PdNiSn4 [P4/mmm], at 6 GPa by PBEsol → density of states within about 0.2 eV of the Fermi level 0.403 states/eV per atom